DFT results

formula; space group; functional; volume per atom [Å^3/atom]
Be3CuNa2P3; R3m; PBEsol; 15.7